Computed values

[GGA-PBEsol] niobium(IV) oxide (NbO2), sheet, -0.8% uniaxial strain along a shortest lattice vector (remark: doubtful: the cells may differ in a second way, such as a distortion that only some of them made, so their differences needn't come from the stated change): workfunction = 7.0 eV
[GGA-PBEsol] Zr2P2ClBr, sheet, -2% biaxial strain in its plane (remark: doubtful): workfunction = 4.0 eV
[GGA-PBE] nickelous oxide (NiO), sheet: workfunction = 4.9 eV
[HSE06] titanium(IV) selenide (TiSe2), sheet (remark: doubtful: this k-mesh is coarse for a metal): workfunction = 5.1 eV
[r²SCAN] GeSnTe4, sheet: workfunction = 5.1 eV
[GGA-PBEsol] Mn2P2S3Te3, sheet, +1% biaxial strain in its plane (remark: doubtful): workfunction = 4.9 eV
[LDA] Mo2SeTe3, sheet, +0.75% biaxial strain in its plane (remark: doubtful): workfunction = 4.7 eV
[r²SCAN] hafnium molybdenum sulfide (HfMoS4), sheet, +0.75% biaxial strain in its plane: workfunction = 6.3 eV
[GGA-PBEsol] FeCoO4, sheet, +1% biaxial strain in its plane: workfunction = 7.4 eV
[GGA-PBE] NbWS4, sheet, +1.6% biaxial strain in its plane: workfunction = 5.9 eV
[HSE06] GeSb2Se4, sheet, +4.8% biaxial strain in its plane (remark: doubtful: the step to a band edge, which was taken from another method's bands, may not hold here): workfunction = 6.3 eV
[RPBE] Ni2PClBr2, sheet, -1.5% uniaxial strain in its plane, at right angles to a shortest lattice vector (remark: doubtful): workfunction = 5.6 eV